{"formula": "Ba₃O₉ScTi₂", "sg": "P3̄m1", "case": "neutral interstitial N atom, supercell size: 30 atoms, reference: pure elements", "xc": "GGA-PBEsol", "formation energy [eV]": 1.70}
{"formula": "Ru2Ni3CuAl6", "sg": "P4mm", "case": "neutral Ni-on-Cu antisite, 48-atom cell, from the pure elements", "xc": "r²SCAN", "formation energy [eV]": -0.75}
{"formula": "AuFe₂Hf₅", "sg": "I4/mcm", "case": "neutral Fe-on-Au antisite, supercell size: 32 atoms, reference: pure elements", "xc": "mBEEF", "remark": "doubtful: it includes the strain energy of another functional's geometry", "formation energy [eV]": 2.38}
{"formula": "C₂Hf₈N₃", "sg": "C2/m", "case": "neutral vacant Hf site (next to 2 C and 2 N), supercell size: 26 atoms, reference: pure elements", "xc": "SevenNet-l3i5 (machine-learned potential)", "formation energy [eV]": 3.59}
{"formula": "Cd₃S₇Zn₄", "sg": "Cm", "case": "neutral vacant Zn site (site 2 of 4), supercell size: 28 atoms, reference: pure elements", "xc": "r²SCAN+D3(BJ)", "formation energy [eV]": 4.63}
{"formula": "AgBaMg₂Si", "sg": "I4mm", "case": "neutral Si-on-Mg antisite, supercell size: 25 atoms, reference: pure elements", "xc": "vdW-DF-cx", "remark": "doubtful: it includes the strain energy of another functional's geometry", "formation energy [eV]": 0.21}
{"formula": "BGa₃In₄P₈", "sg": "P2", "case": "neutral interstitial O atom, supercell size: 32 atoms, reference: pure elements", "xc": "GGA-PBEsol", "formation energy [eV]": -2.20}
{"formula": "MnSnSb2O8", "sg": "Cmmm", "case": "neutral Sb vacancy, 24-atom cell, from the pure elements", "xc": "GGA-PBEsol", "remark": "not the ground state", "formation energy [eV]": 4.77}
{"formula": "MnVSe3", "sg": "Pm", "case": "neutral Mn vacancy, 30-atom cell, from the pure elements", "xc": "PET-OMat-S (machine-learned potential)", "remark": "doubtful: it includes the strain energy of another functional's geometry", "formation energy [eV]": 0.85}
{"formula": "As₃La₄Se", "sg": "P2/c", "case": "neutral vacant Se site, supercell size: 32 atoms, reference: pure elements", "xc": "DFT-LDA", "remark": "doubtful: it includes the strain energy of another functional's geometry", "formation energy [eV]": 4.88}
{"formula": "ordered Sn₀.₀₆₂₅Ge₀.₅₆₂₅Si₀.₃₇₅", "sg": "R3m", "case": "neutral vacant Si site (site 1 of 6), supercell size: 48 atoms, reference: pure elements", "xc": "r²SCAN", "remark": "doubtful", "formation energy [eV]": 2.86}
{"formula": "Y5Bi4S", "sg": "I4/m", "case": "neutral Bi vacancy, 30-atom cell, from the pure elements", "xc": "r²SCAN+SOC", "remark": "doubtful: it includes the strain energy of another functional's geometry", "formation energy [eV]": 3.22}
{"formula": "Pt5NiCu6", "sg": "Immm", "case": "neutral Ni-on-Pt antisite (site 1 of 3), 36-atom cell, from the pure elements", "xc": "PET-OMat-S (machine-learned potential)", "formation energy [eV]": 0.26}
{"formula": "AlAs₃Ga₂", "sg": "R3", "case": "neutral vacant As site (site 3 of 4), supercell size: 48 atoms, reference: pure elements", "xc": "GGA-PBEsol", "formation energy [eV]": 3.25}
{"formula": "MnNbPt₁₄", "sg": "P4/mmm", "case": "neutral vacant Pt site (site 3 of 5), supercell size: 32 atoms, reference: pure elements", "xc": "r²SCAN", "formation energy [eV]": 1.80}
{"formula": "ClH₂La", "case": "neutral vacant H site (6-fold site) in a sheet, supercell size: 72 atoms, reference: pure elements", "xc": "MACE-MPA-0 (machine-learned potential)", "formation energy [eV]": 0.41}
{"formula": "Si₂Sn", "sg": "Pm", "case": "neutral vacant Sn site (site 1 of 4), 24-atom supercell, Sn-rich conditions", "xc": "optB86b-vdW", "remark": "doubtful: it includes the strain energy of another functional's geometry", "formation energy [eV]": 1.68}
{"formula": "Pd5Cu4", "sg": "I4/mmm", "case": "neutral Pd vacancy (next to 6 Cu and 6 Pd), 27-atom cell, Cu-rich", "xc": "MACE-MPA-0 (machine-learned potential)", "formation energy [eV]": 1.07}
{"formula": "HfPd4In3", "sg": "I4/mmm", "case": "neutral In-on-Pd antisite, 32-atom cell, from the pure elements", "xc": "GGA-PBEsol", "formation energy [eV]": 2.23}
{"formula": "IrO₅SrZn", "sg": "C2/c", "case": "neutral vacant O site (site 1 of 3), supercell size: 32 atoms, reference: pure elements", "xc": "r²SCAN", "remark": "doubtful", "formation energy [eV]": 2.69}
{"formula": "CSn₂Y₄", "sg": "I4/mmm", "case": "neutral vacant Y site (10-fold site), supercell size: 35 atoms, reference: pure elements", "xc": "r²SCAN+D3(BJ)", "formation energy [eV]": 3.99}
{"formula": "Mo3VTe8", "sg": "P-6m2", "case": "neutral Te vacancy (site 3 of 4), 36-atom cell, from the pure elements", "xc": "r²SCAN+rVV10", "formation energy [eV]": 2.07}
{"formula": "Sc5GeSe5", "sg": "P-1", "case": "neutral Se vacancy (site 1 of 3), 33-atom cell, from the pure elements", "xc": "GGA-PBEsol", "remark": "doubtful: it relaxed to a cell whose proportions differ from the given one's by over 8%", "formation energy [eV]": 3.83}
{"formula": "CuNiTe", "sg": "F4̄3m", "case": "neutral vacant Te site, supercell size: 24 atoms, reference: pure elements", "xc": "GGA-PBEsol", "formation energy [eV]": 3.49}